Simulation summary

| Compound | Space group | Case | Theory | r2SCAN molecular adsorption energy of H2 [eV] |
|---|---|---|---|---|
| YbMg2Bi2 | P-3m1 | (11-21) facet | DFT-r2SCAN | -0.16 |
| Y4AsTe3 | Cmmm | (201) facet | DFT-r2SCAN | -0.18 |
| ecandrewsite (ZnTiO3) | - | (0001) facet | DFT-r2SCAN | -0.10 |
| RbGaGeAs4 | Pnma | (001) surface | DFT-r2SCAN | -0.08 |
| CdAu2GeTe2S2 | C2 | (101) facet | DFT-r2SCAN | -0.08 |
| BaGeTeO6 | P-6c2 | (0001) facet | DFT-r2SCAN | -0.15 |
| alpha-Al2O3 | R-3c | (0001) facet | DFT-r2SCAN | -0.18 |
| Ca2Au4Zn3 | Cmcm | (001) facet | DFT-r2SCAN | -0.08 |
| YPd2O4 | I4_1/a | (211) facet | DFT-r2SCAN | -0.75 |
| AgMg2GaS4 | Pmn2_1 | (210) facet | DFT-r2SCAN | -0.18 |
| YNiB4 | I4/mmm | (111) surface | DFT-r2SCAN | -0.18 |
| SrIn2As2 | P6_3/mmc | (10-10) facet | DFT-r2SCAN | -0.07 |